Computed values

With DFT (PBEsol), we obtain for EuSrTi₂O₆ (I4̄2m) (pressure: 6 GPa) a change in volume of -2.964 %.

Calculations on TiMoSi6C8 (R3m) (at 20 GPa) with DFT (r2SCAN) yield a change in volume of -7.623 %.